DFT results

Q: What does harmonic transition-state theory on optB88-vdW//rev-vdW-DF2 give for the reaction MoO2I2* → MoOI2* + O* on Mo(321) (remark: the same calculation in rev-vdW-DF2 missed its lab check on barriers; a bond is so stretched that an adsorbate may be little more than its pieces; it probably has a faster way to split; further bonds break past the saddle)?
A: The log₁₀(k_−1/s⁻¹), reverse step, per site with θ = 1 for each reacting adsorbate, T = 300 °C is 5.1.

Task: estimate the harmonic transition-state theory on RPBE//rev-vdW-DF2 result for O3* → O2* + O* on Ru(0001) precovered with 5.9 O/nm² (lateral cell area: 1.02 nm²) (remark: no saddle, as the path falls straight to the products; may be too fast, as any rise to the separated fragments isn't counted; a reactant or product has no intact minimum).
Answer: log₁₀(k_−1/s⁻¹), reverse step, per site with θ = 1 for each reacting adsorbate, T = 300 °C -6.2